DFT results

| Compound | Symmetry | Case | Theory | Remark | Substitution energy [eV] |
|---|---|---|---|---|---|
| Y3ScO6 | R-3 | Ni substituting for Sc (site 1 of 2), 1 in 4 | DFT (r2SCAN) | doubtful | 7.91 |
| WMoS2Se2 | - | N substituting for S (next to 2 Mo and 1 W) in a sheet, 1 in 12 | hybrid DFT (HSE06) | - | 2.22 |